Calculated properties

Q: What does optB88-vdW//rev-vdW-DF2 give for the reaction Ir(acac)3* → Ir(CH3C(O)CC(CH3)O)(acac)2* + H* on Ir(111) precovered with 15.5 Zn per nm² (1.61 nm² cell, acac: acetylacetonate) (remark: the same calculation in rev-vdW-DF2 missed its lab check on clean surfaces' barriers; the barrier may be too high, as the path starts above the reactants' lowest state)?
A: The E_a from the adsorbed reactant is 2.43 eV and the transition-state level on the energy profile, with the gas-phase reactant as zero is 1.72 eV.

Task: estimate the optB88-vdW//rev-vdW-DF2 result for the reaction Ru(CH2CHCHCH2)(PhEt)* → Ru(cyclo[C(CH2CH2)CHCHCHCHCH])(CH2CHCHCH2)* + H* on Ru(10-15) precovered with 5.9 NH per nm² (1.69 nm² cell, PhEt: ethylbenzene) (remark: the same calculation in rev-vdW-DF2 missed its lab check on clean surfaces' barriers; the layer rearranges into a higher form than its reference, and a lower one may exist; the barrier may be far too high, as the path may not begin at the reactant's lowest pose; the search may have missed a lower arrangement of the layer).
Answer: E_a from the adsorbed reactant 1.13 eV

Q: What does optB88-vdW//rev-vdW-DF2 give for the reaction Cu(CF3C(O)CC(CF3)O)(cod)* → Cu(cod)* + CF3C(O)CC(CF3)O* on Al/Cu-terminated η2-CuAl(001) (axes b < c < a) (cod: 1,5-cyclooctadiene) (remark: the same calculation in rev-vdW-DF2 missed its lab check)?
A: The E_a from the adsorbed reactant is 0.24 eV.

Q: What does RPBE//rev-vdW-DF2 give for dissociation of adsorbed SiH₂ into SiH* and H* on Si-terminated t-MoSi₂(112) (tetragonal)?
A: The E_a from the adsorbed reactant is 0.64 eV.

Q: What does RPBE//rev-vdW-DF2 give for the bond-breaking step Mo(CH₂CHCHCH₂)₃* → Mo(CH₂CHCHCH₂)₂(CH₂CHCHCH)* + H* on hydrogen-precovered molybdenum (110), 11.4 H nm⁻² (1.75 nm² cell) (remark: the barrier may be far too high, as the path may not begin at the reactant's lowest pose; the reactant is unbound in this method, so this means little)?
A: The E_a from the adsorbed reactant is 1.15 eV.

Q: What does rev-vdW-DF2 give for the decomposition of CH₃CH₂OH* into CH₃CH₂O* and H* over Rh(111) with MeCp preadsorbed at 1.9 × 10¹⁴ cm⁻² (1.57 nm² cell) (remark: this method missed its lab check on clean surfaces' barriers)?
A: The E_a from the adsorbed reactant is 0.61 eV and the reverse E_a relative to isolated adsorbed products is 0.77 eV.

Task: estimate the r²SCAN+rVV10//rev-vdW-DF2 result for the reaction Ti(N(CH3)2)3(Cp)* → Ti(CH3NCH2)(N(CH3)2)2(Cp)* + H* on Si-terminated C54-TiSi2(111) precovered with 8.8 Si per nm² (1.82 nm² cell) (remark: the same calculation in rev-vdW-DF2 missed its lab check on clean surfaces' barriers; the barrier may be too high, as the path starts above the reactants' lowest state; the search may have missed a lower arrangement of the layer).
Answer: E_a from the adsorbed reactant 1.12 eV, transition-state level on the energy profile, with the gas-phase reactant as zero -0.51 eV and change in transition-state energy from the clean surface, with both energies relative to the gas -0.27 eV

Task: estimate the optB88-vdW//rev-vdW-DF2 result for Al(C₂H₅)₃* → Al(C₂H₅)₂* + C₂H₅* on iPr-amd-precovered (0.6 nm⁻²) Al/Ni-terminated NiAl(110) (1.64 nm² cell, iPr-amd: N,N'-diisopropylacetamidinate) (remark: the same calculation in rev-vdW-DF2 missed its lab check on clean surfaces' barriers).
Answer: E_a from the adsorbed reactant 0.36 eV and transition-state level on the energy profile, with the gas-phase reactant as zero -1.07 eV

Task: estimate the optB88-vdW//rev-vdW-DF2 result for AlHCl* dissociating to AlCl* + H* on Al/Cu-terminated θ-CuAl₂(101) (remark: the same calculation in rev-vdW-DF2 missed its lab check).
Answer: E_a from the adsorbed reactant 0.41 eV

Task: estimate the optB88-vdW//rev-vdW-DF2 result for the reaction cyclo[CCCHCHCH]* → CHCHCCCH* on Co/Si-terminated CoSi2(110) (remark: the same calculation in rev-vdW-DF2 missed its lab check; the surface itself rearranges; the barrier may be far too high, as the path may not begin at the reactant's lowest pose).
Answer: E_a from the adsorbed reactant 2.11 eV

Task: estimate the optB88-vdW//rev-vdW-DF2 result for the reaction AlH3(N(CH3)3)* → AlH2(N(CH3)3)* + H* on Al-terminated RuAl(100) precovered with 3.1 (Cp) per nm² (1.61 nm² cell) (remark: the same calculation in rev-vdW-DF2 missed its lab check on clean surfaces' barriers).
Answer: E_a from the adsorbed reactant 1.23 eV and transition-state level on the energy profile, with the gas-phase reactant as zero -0.06 eV

Task: estimate the r²SCAN+rVV10//rev-vdW-DF2 result for the reaction WF6* → WF5* + F* on Si-terminated tetragonal WSi2(112) precovered with 18.5 W per nm² (1.24 nm² cell) (remark: the same calculation in rev-vdW-DF2 missed its lab check on clean surfaces' barriers; an adsorbed state may be short-lived; it may split as it lands; the layer is metastable; only an estimate, as no saddle converged).
Answer: E_a from the adsorbed reactant 0.05 eV

Task: estimate the r²SCAN+rVV10//rev-vdW-DF2 result for the reaction Zr(N(CH3)2)3* → Zr(N(CH3)2)2* + N(CH3)2* on Al-terminated D023-ZrAl3(110) (remark: the same calculation in rev-vdW-DF2 missed its lab check).
Answer: E_a from the adsorbed reactant 1.09 eV

Task: estimate the rev-vdW-DF2 result for Ni(CH₂CHCH₂)₂* → Ni(CH₂CHCH₂)(CH₂CHCH)* + H* on I-precovered, Si-terminated NiSi₂(111) (5.2 I/nm²) (1.15 nm² cell) (remark: this method missed its lab check on clean surfaces' barriers).
Answer: E_a from the adsorbed reactant 0.91 eV, transition-state level on the energy profile, with the gas-phase reactant as zero -0.89 eV and change in transition-state energy from the clean surface, with both energies relative to the gas 0.66 eV

Q: What does RPBE//rev-vdW-DF2 give for the reaction Co(acac)2* → Co(CH3C(O)CHC(CH2)O)(acac)* + H* on Co/Si-terminated CoSi(100) precovered with 5.1 CH3 per nm² (1.56 nm² cell, acac: acetylacetonate) (remark: the reactant is unbound in this method, so this means little)?
A: The E_a from the adsorbed reactant is 3.04 eV.

Task: estimate the r²SCAN+rVV10//rev-vdW-DF2 result for the decomposition of CH₃CHCHC* to CH₃CCHC* and H* on the Sc/Si-terminated (010) surface of ScSi indexed with c < a < b (remark: the same calculation in rev-vdW-DF2 missed its lab check).
Answer: E_a from the adsorbed reactant 0.83 eV